B3LYP-D4/C-PCM predicts that the aqueous cleavage of the Ge-Si bond of GeH2-Si on an edge of a ten-atom cage cut from silicon and capped with H, as on a (100) face, with Si elsewhere (a cluster model of SiGe) by HF2⁻ (1 M etchant, +3 explicit H2O, direct reaction, no adduct formed) (remark: this method missed its lab check; ωB97M-V's barriers for Ge and SiGe are far above those from measured etch rates) has a Gibbs free energy at 25 °C of the upper point relative to the lower point (points taken from the ωB97M-V barrier) of 170.2 kJ/mol.
B3LYP-D4/C-PCM predicts that the reaction of the F⁻ anion with WO2(OH)–OWO2OH (model compound for WO3) that cleaves the W–O linkage in water (3 additional explicit H₂O, etchant at 1 mol L⁻¹, path starting with binding of the new group at the metal center) (remark: this method missed its lab check; rough, as its top isn't a saddle; the metal has fewer neighbors than in many solids, so may react far more easily than its film; the metal may hold too few waters; ωB97M-V's barriers on metals are below measured ones; forms with a further bridge, which can be much lower, were left out) has a Gibbs free energy at 25 °C of the upper point relative to the lower point (points taken from the ωB97M-V barrier) of 56.7 kJ/mol.
B3LYP-D4/C-PCM predicts that oxidation in aqueous solution of the Si-Si bond in SiF-Si at a corner atom of a ten-silicon-atom cage capped with H, mimicking a (111) face, by H2O2 together with HF (3 extra waters included explicitly, relative to the preassociated etchant at 1 M, multistep oxidation path) (remark: this method missed its lab check) has a Gibbs free energy at 25 °C of the upper point relative to the lower point (points taken from the ωB97M-V barrier) of 84.7 kJ/mol.
B3LYP-D4/C-PCM gives the aqueous cleavage of the Si-C bond of Si(OH)F2-CH2SiH3 (a cluster model of SiC or SiCO) by OH⁻ with N(CH3)4⁺ (3 more waters included explicitly, 1 mol dm⁻³ etchant with its components already associated, proceeds associatively) (remark: this method missed its lab check) a Gibbs free energy at 25 °C of the upper point relative to the lower point (points taken from the ωB97M-V barrier) of 136.3 kJ/mol.